{"formula": "reaction of H2O2 with SiH(OH)(SiH3)(SnH3) in water to give H2O and Si(OH)2(SiH3)(SnH3)", "case": "undissociated solutes at 1 mol L⁻¹ in pure water, no explicit solvent molecules", "xc": "DLPNO-CCSD(T)/CBS//B3LYP-D4 plus ωB97M-V/SMD solvation", "remark": "checked against only a few measurements", "Gibbs free energy change for the reaction at 25 °C [kJ/mol]": -442.1}
{"formula": "the second transition state in the aqueous oxidation of the Si-Si bond of SiH2(OH)-Si(GeH3)3 (a cluster model of SiGe) by HO2⁻", "case": "3 further explicit waters, etchant at 1 mol/L, multistep oxidation; at this point: Si-O forms, Si-Si breaks, O-O breaks and H transfer", "xc": "ωB97M-V/SMD//B3LYP-D4", "Si-Si WBO (bond to leaving group)": 0.61, "intrinsic atomic orbital partial charge on the central silicon atom [e]": 1.09, "IAO partial charge of the leaving silicon atom [e]": -0.08}
{"formula": "a-InGaZnO4 at a low density of 4.75 g/cm³", "case": "O atom (bonded to 1 In and 2 Ga; 3.75 Å from the defect) at interstitial H (charge +1; as a hydroxyl; nearest metals Zn at 2.5 Å, In at 2.6 Å, Zn at 2.6 Å, In at 2.8 Å and In at 3.0 Å)", "xc": "r2SCAN", "remark": "not checked against measurements; a learned potential made the glass; without the cell's charged background, about 0.2 eV higher per unit of positive charge; with the core hole its sign may differ", "initial-state ΔBE(O 1s) vs. the O mean in the defect-free film [eV]": 0.11, "O 1s binding energy shift without final-state effects, relative to the same atom in the absence of the defect [eV]": 0.03}
{"formula": "monoclinic O2Zr", "sg": "P21/c", "case": "oxygen divacancy, charge +1, spin 1/2, on the O site with 4 Zr at a mean 2.21 Å and the O site with 3 Zr at a mean 2.09 Å, about C1 symmetry, nucleus: O with 4 Zr at 2.14 to 2.30 Å, 6.09 Å from the atom with the most spin", "xc": "r2SCAN on HSE06 geometries", "remark": "in a test radical the isotropic part was over 25% off the all-electron value", "isotropic hyperfine interaction with the oxygen-17 nucleus [MHz]": -13.2, "oxygen-17 anisotropic hyperfine constant b, defined by A∥ = a + 2b [MHz]": -1.46}
{"formula": "surface decomposition of CCN* to C2* + N* on the Si termination of TaSi2(10-12)", "xc": "rev-vdW-DF2", "remark": "not checked against measurements; the surface itself rearranges", "reaction energy with each species adsorbed separately [eV]": -0.33}
{"formula": "ring-opening reaction of cyclo[C(CH)CCHCHCH]* to adsorbed CHCCHCHCHC over Pt(111)", "xc": "RPBE//rev-vdW-DF2", "activation energy (E_a) relative to the adsorbed reactant state [eV]": 0.97}
{"formula": "gaseous ReO3Me", "case": "name: methyltrioxorhenium", "xc": "PBE0-D3(BJ)//ωB97X-D3(BJ)", "vertical IP [eV]": 11.73}
{"formula": "RuO2* on mixed Ru/Si-terminated RuSi(110) (CsCl structure)", "xc": "rev-vdW-DF2", "remark": "the surface itself rearranges", "shortest Ru_ads–Ru_surf distance [Å]": 2.34, "shortest adsorbate-to-substrate O–Si bond distance [Å]": 1.62, "d(Ru–O) in the adsorbate [Å]": 1.95}
{"formula": "Al2Ge2Sr", "sg": "P-3m1", "case": "relaxed using the r2SCAN functional", "xc": "PBEsol + Boltzmann transport with a constant mean free path", "remark": "the same calculation in r2SCAN missed its lab check; it has a gap, or nearly one, in some functional, so may be no metal; the mean Hall coefficient's sign depends on the scattering that is assumed; so anisotropic that a polycrystal's value can lie far from the mean", "weak-field ordinary Hall coefficient at 295 K with the magnetic field along the a axis [×10⁻¹⁰ m³/C]": -12.2, "initial slope dρ_H/dB of the ordinary Hall resistivity at 295 K for B ∥ c (negative if electron-like) [×10⁻¹⁰ m³/C]": -15.5, "directional mean of the ordinary Hall coefficient for ω_cτ ≪ 1 at 295 K (R_H < 0 for electrons) [×10⁻¹⁰ m³/C]": -13.3}
{"formula": "an isolated pair of neutral H and N atoms", "case": "lowest electronic state found, relative to the separate atoms", "xc": "scalar-relativistic CCSD(T)", "remark": "not checked against measurements", "interatomic potential energy U(r) at r = 0.25 Å [eV]": 140.6, "interatomic potential energy U(r) at r = 0.3 Å [eV]": 95.03, "interatomic potential energy U(r) at r = 0.35 Å [eV]": 64.86, "interatomic potential energy U(r) at r = 0.4 Å [eV]": 44.27, "interatomic potential energy U(r) at r = 0.45 Å [eV]": 29.97, "interatomic potential energy U(r) at r = 0.5 Å [eV]": 19.90}
{"formula": "hydroxylated α-cristobalite SiO2(101) with 4.9 single silanols per nm²", "case": "reaction O-H* + Cu(dmap)2 → O-Cu(dmap)* + Hdmap (first ligand exchange; dmap = 1-dimethylamino-2-propoxo), slab model with a 1.63 nm² lateral cell", "xc": "HSE06-D3(BJ)//r2SCAN+rVV10", "remark": "not checked against measurements", "adsorption energy of the reactant before it reacts (negative values mean binding) [eV]": -1.97, "reaction energy ΔE, separated reactants → separated products [eV]": -0.49, "reaction energy from separated reactants to separated products, best site found [eV]": -0.80, "reaction energy excluding product desorption (separated reactants to adsorbed products) [eV]": -1.91, "product desorption energy [eV]": 1.42}
{"formula": "Si32C16O48H32 supercell representing OSG (SiCOH) with one CH2 bridge per three oxygen bridges", "case": "reaction Si-O + HCl → Si-Cl + H-O of one molecule with one Si-O bond, at one 1.63 Å bond picked for a low product, with the attacked Si bonded to 3 O and 1 C, and the leaving O to 2 Si at an angle of 148° to the bond, with the molecule beside it, before it reacts", "xc": "r2SCAN+rVV10", "remark": "the glass is a bond-switching model", "r(Si_attacked–O_leaving) [Å]": 1.63, "Si–Cl_mol distance at the attacked Si [Å]": 3.83, "distance between the attacking molecule's chlorine and the transferring hydrogen [Å]": 1.29, "O(leaving)–H(transferred) distance [Å]": 4.33}
{"formula": "parallel-oriented MoSe2 bilayer during a lateral shift of its top layer from AbA BcB to AbA CaC stacking", "case": "+1% in-plane biaxial strain, sites labeled bottom to top, uppercase for anions and lowercase for cations", "xc": "rev-vdW-DF2", "remark": "the same calculation in r2SCAN+rVV10 missed its lab check; sensitive to the choice of valence shells", "shear domain-wall width w from the Frenkel-Kontorova (FK) model [nm]": 3.56}
{"formula": "MoP", "sg": "P-6m2", "case": "free-standing (10-10) nanofilm (thickness 1.12 nm), 8-atomic-layer slab with inequivalent surfaces, ordered F overlayer adsorbed on the P-terminated top at a coverage of 9.7 atoms nm⁻², current in the [1-210] direction at 300 K", "xc": "r2SCAN", "remark": "not checked against measurements", "ballistic conductance per unit width for a Fermi level shift of -0.2 eV [G₀/nm]": 8.60, "ballistic conductance per unit width for a Fermi level shift of -0.1 eV [G₀/nm]": 7.93, "ballistic conductance per unit width for a Fermi level shift of +0.1 eV [G₀/nm]": 7.85, "ballistic conductance per unit width for a Fermi level shift of +0.2 eV [G₀/nm]": 7.92}
{"formula": "bare RuAl(110) surface", "case": "C atom (bonded to 2 H and 2 C; one of 2 alike) of intact adsorbed (benzene)(1,3-cyclohexadiene)ruthenium, adsorbed at an areal density of 1.00/nm²", "xc": "r2SCAN ΔSCF on r2SCAN+rVV10 geometries", "remark": "not checked against measurements; partly dissociated, with a bond stretched by over 18%; at best metastable, as a reacted form is lower; the hole is probably overscreened in this small cell; a charge-transfer final state, so the main line may lie higher", "core-level C 1s binding-energy shift (relative to C bonded to 2 H and 2 C in gaseous Ru(C6H6)(chd), after adding the adsorbate-free surface's work function) [eV]": 0.47, "final-state (screening) part of the C 1s shift (relative to C bonded to 2 H and 2 C in gaseous Ru(C6H6)(chd), after adding the adsorbate-free surface's work function) [eV]": -1.54}
{"formula": "gaseous Ir(OAc)", "case": "name: (acetato)iridium", "xc": "ωB97M-V//ωB97X-D3(BJ)", "remark": "a ground state's spin is unsure", "Ir 5d weight in the excess-electron MO of the rearranged anion [%]": 90, "O 2p weight in the excess-electron MO of the rearranged anion [%]": 8, "root-mean-square (RMS) radius of the attached electron's orbital in the structurally rearranged anion [Å]": 1.3}